Calculated properties

We ran r2SCAN with HSE06 band edges on a hydrogen interstitial (H_{i}) in CuCaSF [P4/nmm, tetragonal] and found that its number of unpaired spins in charge state +1 is 0.00, its number of unpaired spins in charge state 0 is 1 and its number of unpaired spins in charge state -1 is 0.00. We ran r2SCAN with HSE06 band edges on niobium at the zirconium position (Nb_{Zr}) in Zr2La2O7 [Fd-3m, cubic] and found that its number of unpaired spins in charge state +1 is 0.00, its number of unpaired spins in charge state 0 is 1, its number of unpaired spins in charge state -1 is 0.00, its number of unpaired spins in charge state -2 is 1 and its number of unpaired spins in charge state -3 is 0.00. We ran r2SCAN on the (010) surface of GaAl3N4 [Pm] (ending in Al2N2 over GaAlN2 and, on the other side, ending in GaAlN2 over Al2N2) and found that its mean surface energy γ is 2.36 J m-2, its E − E_VBM of occupied surface states is 0.17 eV, its offset of the empty surface band minimum below the bulk CBM is 0.60 eV and its tensile surface stress averaged over both faces and all in-plane directions is -0.9 N/m. We ran r2SCAN on a dilute solid solution of palladium in L12 AuCu3 (remark: it replaces Au; with a chemical potential of -0.17 eV for the replaced atom) and found that its enthalpy of dissolution of the solute from its elemental form is -0.48 eV.